{"compound": "CdCu2Zn2Se5", "space_group": "R3m, No. 160", "method": "SevenNet-l3i5 (machine-learned potential)", "lowest optical phonon at the zone centre (negative if imaginary) [cm⁻¹]": 19.32}
{"compound": "AgSn2", "space_group": "Fm-3m", "system": "+1.6% biaxial strain in the (111) plane, other dimensions held", "method": "HSE06", "remark": "doubtful", "density of states within about 0.2 eV of the Fermi level [states/eV per atom]": 0.504, "mean Fermi velocity [10⁵ m/s]": 11.16}
{"compound": "BeZnO2", "space_group": "I-42d, No. 122", "system": "biaxial ε_∥ = +0.5%, (100) plane", "method": "PBEsol on HSE06 bands + spin-orbit coupling", "electron mobility at 300 K (mean over directions) [cm²/(V s)]": 181.9, "electron mobility at 300 K (in the strained plane, on average) [cm²/(V s)]": 176.1, "electron mobility at 300 K (normal to the strained plane) [cm²/(V s)]": 193.6}
{"compound": "CsRb3S2", "space_group": "P-4m2, No. 115", "method": "PBEsol", "remark": "without LO-TO splitting", "highest zone-center phonon frequency [cm⁻¹]": 178}